At the TASK level, V$_{2}$MoSi (Ama2, orthorhombic) shows a power reflection coefficient at 589 nm of 59.07 %, a refractive index n (λ = 589 nm) of 4.357, an extinction coefficient at 589 nm of 3.726, a refractive index n (λ = 193 nm) of 1.624 and an extinction coefficient at 193 nm of 2.353. At the HSE06+BSE level, MgSiO$_{3}$ post-perovskite (-3% biaxial strain in the (001) plane, other dimensions held) shows a power reflection coefficient at 589 nm of 8.422 %, a refractive index n (λ = 589 nm) of 1.818, a refractive index n (λ = 193 nm) of 2.035 and an extinction coefficient at 193 nm of 0.000. Measurements on unstrained MgSiO3 (clinoenstatite, P21/c) find a refractive index of 1.66 (at 589 nm). At the PBEsol level, La$_{2}$Ir$_{3}$RhGe$_{4}$ (P$\bar{4}$m2, tetragonal) (at 20 GPa) shows a power reflection coefficient at 589 nm of 51.98 %, an extinction coefficient at 589 nm of 2.998, a refractive index n (λ = 193 nm) of 2.133 and an extinction coefficient at 193 nm of 1.837. According to r²SCAN, Ba$_{2}$CdSeO$_{6}$ (Fm$\bar{3}$m, cubic) (on the lattice of Ba2MgSeO6) has a power reflection coefficient at 589 nm of 14.37 %, a refractive index n (λ = 589 nm) of 2.207, an extinction coefficient at 589 nm of 0.159, a refractive index n (λ = 193 nm) of 2.559 and an extinction coefficient at 193 nm of 0.393.